Calculated properties

According to r2SCAN+rVV10, CdBiO2Br (I4mm, No. 107) has a volume of 18.7 Å³ per atom. According to HSEsol, Zn7TaGe8As12P4 (P1, No. 1) has a volume of 21.7 Å³ per atom.